| Crystal | System | Method | Remark | ¹⁷O NMR quadrupolar coupling parameter C_Q [MHz] |
|---|---|---|---|---|
| amorphous InGaZnO4 | O atom (bonded to 1 In, 1 Ga and 1 Zn; 3.51 Å from the defect) at an O vacancy (charge 0; the missing O was bonded to 3 In and 1 Zn; nearest metals In at 1.5 Å, In at 2.0 Å, In at 2.4 Å, Zn at 2.5 Å and Zn at 3.1 Å) | LAK on r2SCAN geometries | such values missed their lab check; a learned potential made the glass | -3.64 |